Computed values

- indium phosphide (space group F-43m, cubic), beryllium interstitial at the In-core 30-degree Shockley partial, Burgers vector 1/6⟨112⟩, line along ⟨110⟩, glide plane (111), core structure: glide set, with its core atoms paired along the line, one defect per 16.7 Å of line: r2SCAN shortest interatomic distance to Be at the core in charge state +2 2.14 Å, Löwdin charge on Be at the dislocation core in charge state +2 1.36 e, core-centre distance of the minimum-energy site, charge +2 0.9 Å, ΔV/V (Voronoi) of its most favorable site in the clean core (q = +2) 2.4 %